| Formula | System | Theory | Al-O Wiberg bond order (bond to the leaving group) | q_IAO(central Al) [e] | Intrinsic atomic orbital (IAO) charge of the departing oxygen [e] | Wiberg bond order of the Al–O bond being formed |
|---|---|---|---|---|---|---|
| the first transition state in the aqueous cleavage of the Al-O bond of Al(OH)2(H2O)-OSi(OH)3 (a cluster model of a silicate of Al) by oxalic acid | 3 further explicit waters, etchant at 1 mol/L, a path on which the metal first binds the new group; at this point: Al-O forms | ωB97M-V/SMD//B3LYP-D4 | 0.61 | 1.56 | -1.06 | 0.14 |